Computed values

1. LaY₂NbO₇ [Cmcm, orthorhombic]: PBE mean separation ⟨d⟩ between yttrium and its 4 closest neighbors 2.277 Å
2. YGaAlN₃ [Cm, monoclinic]: PBEsol mean separation ⟨d⟩ between yttrium and its 4 closest neighbors 2.180 Å
3. LaYO₂I₂ [Imma, orthorhombic]: PBE+D3(BJ) mean separation ⟨d⟩ between yttrium and its 4 closest neighbors 2.242 Å